tetragonal Li2Cs2SeTe [P4mm] | PET-MAD-S 1.6 (machine-learned potential) | elastic constant C44 9.19 GPa | Poisson's ratio (Hill average) 0.249 | longitudinal speed of sound in a polycrystal 2.845 km/s | transverse speed of sound in a polycrystal 1.644 km/s | elastic Debye temperature 171.4 K
tetragonal In2CuAgTe4 [I-42m] | PET-OMat-S (machine-learned potential) | elastic constant C44 22.21 GPa | Poisson's ratio (Hill average) 0.329 | longitudinal speed of sound in a polycrystal 3.245 km/s | transverse speed of sound in a polycrystal 1.639 km/s | elastic Debye temperature 170.5 K